indium sulfide iodide (InSI) [P2₁/c, no. 14] / r²SCAN+rVV10 / In 5s orbital occupancy per atom: 1.0 / occupied In 5s band center relative to the valence band maximum: -5.65 eV / In 5p orbital occupancy per atom: 1.5 / S 3p orbital occupancy per atom: 4.6 / occupied S 3p band center relative to the valence band maximum: -2.10 eV / I 5p orbital occupancy per atom: 5.2
Ba₇AgBi₂O₂ [I4/mmm, no. 139] / r²SCAN+rVV10 / average Bader volume per Ba atom: 30.1 Å3 / average Bader volume per Ag atom: 50.8 Å3 / average Bader volume per Bi atom: 61.3 Å3 / average Bader volume per O atom: 16.7 Å3
La₂Ag₃In₄Ga [P4̄m2, no. 115] / r2SCAN / average net Bader charge per La atom: 1.53 e / average net Bader charge per Ag atom: -0.75 e / average net Bader charge per In atom: -0.11 e / average net Bader charge per Ga atom: -0.36 e
SrPbAc₂O₆ [R3, no. 146] / r2SCAN / Vzz at the Sr nucleus: 5.14 ×10²¹ V/m² / electric field gradient asymmetry η at the strontium nucleus: 0.00 / absolute value of eQV_zz/h at the strontium nucleus: 37.9 MHz / highest pure quadrupole resonance frequency of strontium: 6.32 MHz / Vzz at the Pb nucleus: 2.99 ×10²¹ V/m² / electric field gradient asymmetry η at the lead nucleus: 0.00
Sr3Ca5Mn8O23 [Pm] / r²SCAN+U / average net Bader charge per Sr atom: 1.61 e / average net Bader charge per Ca atom: 1.61 e / average net Bader charge per Mn atom: 1.94 e / average net Bader charge per O atom: -1.24 e
HgCd3O4 [Pmn21] / HSE06 / calculated bandgap energy: 0.60 eV
Na₃GdCl₆ [R3, no. 146] / r²SCAN+rVV10 / heat of formation: -2.35 eV/atom
Rb₂Bi(IO₃)₅ [Aem2, no. 39] / r²SCAN shifted to the HSE06 gap / photon energy hν at the 1 per micron onset of direct absorption: 4.40 eV / calculated E_onset − Eg: 0.12 eV / photon energy hν at the 10 per micron onset of direct absorption: 4.67 eV / α_direct at λ = 589 nm: 0.00 per μm / ideal solar conversion efficiency of a 0.5 micron thick PV cell without phonon-assisted absorption: 0.0 %
Mg₃Ag₃Au₂ [Pmmm, no. 47] / r2SCAN / silver 4d density of states at the Fermi energy per eV per silver atom: 0.032 / gold 5d density of states at the Fermi energy per eV per gold atom: 0.047
TaMnIrGa [F4̄3m, no. 216] / r²SCAN shifted to the HSE06 gap / refractive index extrapolated to infinite wavelength: 4.33 / electronic dielectric constant: 18.8 / index of refraction at 589 nm: 5.15 / photon energy hν at the 1 per micron onset of direct absorption: 1.90 eV / calculated E_onset − Eg: 0.99 eV / photon energy hν at the 10 per micron onset of direct absorption: 2.39 eV
Ti2FePt [P4/mmm] / r2SCAN / dNN(Ti–Fe): 2.60 angstrom / dNN(Ti–Pt): 2.75 angstrom
Sc₃FeC₄ [Immm, no. 71] / r2SCAN / Sc 3d orbital occupancy per atom: 1.8 / occupied Sc 3d band centre relative to EF: -3.01 eV / Fe 3d orbital occupancy per atom: 6.6 / occupied Fe 3d band centre relative to EF: -2.86 eV / C 2p orbital occupancy per atom: 3.4 / occupied C 2p band centre relative to EF: -4.47 eV
NiRhPt [Cmcm] / r2SCAN / dNN(Ni–Pt): 2.58 angstrom / dNN(Ni–Rh): 2.58 angstrom
Li₄NiSi₂O₇ [P1, no. 1] / r²SCAN+U / Vzz at the Ni nucleus: -9.51 ×10²¹ V/m² / electric field gradient asymmetry η at the nickel nucleus: 0.30 / absolute value of eQV_zz/h at the nickel nucleus: 37.3 MHz / highest pure quadrupole resonance frequency of nickel: 18.9 MHz
YRh₂Ga₂ [P4/nmm, no. 129] / r2SCAN / width of the hyperbolic frequency range: 0.00 eV / ⟨ε2^inter⟩ (800–2500 nm): 40
RbFe2Se3 [Cmcm] / r²SCAN+rVV10 / effective mass of electrons along the crystallographic c axis: 3.5 mₑ / electron effective mass me* along the b direction: 4.9 mₑ / electron effective mass along a: 5.2 mₑ
Y₂Ni₃AgSn₄ [P4̄m2, no. 115] / r2SCAN / dNN(Ni–Sn): 2.45 angstrom / dNN(Ag–Sn): 2.65 angstrom / dNN(Y–Sn): 3.29 angstrom
Li₂Cu₂Br₅ [P1̄, no. 2] / r²SCAN+rVV10 / volume: 24.3 Å³ per atom
Y₆Ni₂Zn [Immm, no. 71] / r2SCAN / DOS at EF: 0.88 per eV per atom
Li₅Si₂As₄ [C2/m, no. 12] / r2SCAN / Si 3p orbital occupancy per atom: 2.6 / As 4s orbital occupancy per atom: 1.6 / occupied As 4s band centre relative to EF: -10.62 eV / As 4p orbital occupancy per atom: 4.2 / occupied As 4p band centre relative to EF: -2.50 eV
Sc₃IrPd₂Al₃ [P6̄2m, no. 189] / r2SCAN / reflectivity for light of wavelength 450 nm: 41 % / reflectivity for light of wavelength 550 nm: 53 % / reflectivity for light of wavelength 633 nm: 56 % / reflectivity for light of wavelength 650 nm: 54 %
Na3Np3PuS8 [R-3m] / r2SCAN / Vzz at the Na nucleus: -0.10 ×10²¹ V/m² / electric field gradient asymmetry η at the sodium nucleus: 0.12 / absolute value of eQV_zz/h at the sodium nucleus: 0.249 MHz / highest pure quadrupole resonance frequency of sodium: 0.125 MHz
Sr₅Ti₂N₆ [C2/c, no. 15] / r2SCAN / Vzz at the Ti nucleus: 6.55 ×10²¹ V/m² / electric field gradient asymmetry η at the titanium nucleus: 0.32 / absolute value of eQV_zz/h at the titanium nucleus: 39.1 MHz / highest pure quadrupole resonance frequency of titanium: 8.30 MHz
CaMg₁₄FeO₁₆ [Pmmm, no. 47] / r²SCAN+U / largest sphere-integrated spin magnetic moment: 3.37 μB